Simulation summary

Calculations on an O atom (bonded to 2 In and 1 Ga; 3.17 Å from the defect) at an O vacancy holding one H (charge +1; as H on metal; the missing O was bonded to 1 In and 2 Ga; nearest metals Ga at 1.8 Å, In at 2.0 Å, Ga at 2.7 Å, Ga at 3.0 Å and In at 3.2 Å) in amorphous indium-gallium oxide (1:1 In:Ga) with DFT (r2SCAN) (remark: not checked against measurements; a learned potential made the glass; without the cell's charged background, about 0.2 eV higher per unit of positive charge; with the core hole its sign may differ) yield an initial-state oxygen 1s core-electron binding energy minus its mean value in the film without defects of -0.33 eV and an initial-state contribution to the O 1s binding energy shift, referenced to the same atom with no defect present of 0.08 eV.
With r2SCAN+rVV10, we obtain for the reaction SiH4(g) → SiH3* + H* (dissociative adsorption) at the two atoms of one dimer (bare Si and bare Si) on clean Si(001)-(2×1) with one P atom in the nearest equivalent top-layer site not bonded to the reaction site (surface supercell of 2.36 nm²) a bond distance of the new Si-Si bond in the product state of 2.34 angstrom and a H-Si internuclear distance across the new bond in the optimized product structure of 1.49 angstrom.